Heusler Co2VAl, (111) slab by r2SCAN → surface energy per unit area 3.08 J m⁻²
monoclinic KAl7Si2F30 [C2/c, No. 15] by r2SCAN → theoretical density 3.22 g/cm^3, energy above the lowest-energy combination of other phases 20 meV atom⁻¹, atomisation energy per atom 5.25 eV per atom